At the DFT-r2SCAN level, Ir2AgB2 in I4/mmm shows an average imaginary part of the interband relative permittivity (800–2500 nm) of 18.
At the DFT-r2SCAN level, Ni8Pd in I4/mmm shows an average imaginary part of the interband relative permittivity (800–2500 nm) of 34.